First-principles data

Task: estimate the r²SCAN result for H_O (one H on an O site) in amorphous InGaZnO4 (total charge 0, r(H–Zn) = 1.78 Å, r(H–In) = 1.92 Å, r(H···O) = 2.59 Å to the nearest O) (remark: a learned potential made the glass).
Answer: Bader charge of H -0.47 e